First-principles data

lanthanum platinum gold silicide La2Pt4AuSi3 in P-4m2 by DFT (r2SCAN) → mean La Bader volume 20.2 Å³, mean Pt Bader volume 23.0 Å³, mean Au Bader volume 19.8 Å³, mean Si Bader volume 12.9 Å³
K2BaSn2S4 in C2/m by r2SCAN+rVV10 → distance between the nearest tin and sulfur atoms 2.51 angstrom, distance between the nearest barium and sulfur atoms 3.06 angstrom, distance between the nearest potassium and sulfur atoms 3.23 angstrom
Ta-W compound TaW3 in P4/mmm by DFT (r2SCAN) → mean Ta Bader volume 14.0 Å³, mean W Bader volume 17.1 Å³
silver palladium telluride AgPd2Te4 in Fd-3m by r2SCAN+rVV10 → calculated bandgap energy 0.0 eV
Mn-Ni-Cu-Zn compound MnNiCuZn in F-43m by DFT (r2SCAN) → unscreened Drude plasma energy 7.28 eV, position of the lowest plasmon resonance 14.13 eV, localized surface plasmon resonance quality factor −ε_1/ε_2 at 633 nm 0.50, solar absorptance of an opaque sample 32 %, VLT (10 nm film) 34 %, average imaginary part of the interband relative permittivity (800–2500 nm) 16
yttrium zinc nitride YZn3N3 in P63/mmc by DFT (r2SCAN) → in-plane (ab) electron effective mass 0.17 m₀, electron effective mass along c 0.19 m₀
yttrium plutonium bromide YPuBr6 in C2 by r2SCAN+rVV10 → per-atom electron population of the occupied Y(4d) states 1.6, per-atom electron population of the occupied Pu(6d) states 1.9, per-atom electron population of the occupied Pu(5f) states 5.3, occupied Pu 5f band centre relative to the VBM -0.56 eV, per-atom electron population of the occupied Br(4p) states 5.3, occupied Br 4p band centre relative to the VBM -2.79 eV
Sr4Cu3Al in Pmm2 by DFT (r2SCAN) → reflectance at a wavelength of 450 nm 49 %, reflectance at a wavelength of 550 nm 62 %, reflectance at a wavelength of 633 nm 61 %, reflectance at a wavelength of 650 nm 61 %
vanadium telluride VTe4 in P4/nbm by r2SCAN+rVV10 → bandgap calculated with spin–orbit coupling (SOC) 0.00 eV
brannerite-type MgV2O6 in C2/m by hybrid DFT (HSE06) → calculated bandgap energy 4.2 eV
Nb-V-Mo compound Nb5V2Mo5 in C2/m by DFT (r2SCAN) → per-atom electron population of the occupied Nb(4d) states 4.2, E_F-referenced center of mass of the occupied Nb 4d partial DOS -2.05 eV, per-atom electron population of the occupied V(3d) states 3.8, E_F-referenced center of mass of the occupied V 3d partial DOS -1.37 eV, per-atom electron population of the occupied Mo(4d) states 5.3, E_F-referenced center of mass of the occupied Mo 4d partial DOS -2.08 eV
C18H14N4 in P-1 by r2SCAN+rVV10 → average C Bader charge 0.23 e, average H Bader charge 0.07 e, average N Bader charge -1.29 e